First-principles data

## amorphous In-Ga mixed oxide with a molar In-to-Ga ratio of 1:2, 13 O atoms (those within 4 Å of the defect) at an O vacancy (charge 0; the missing O was bonded to 2 Ga; nearest metals Ga at 1.6 Å, Ga at 1.7 Å, Ga at 2.6 Å, In at 3.3 Å and In at 3.5 Å)
r2SCAN meta-GGA results
remark: not checked against measurements; a learned potential made the glass
mean O 1s ΔBE (initial state, same atoms, defective minus defect-free): -0.02 eV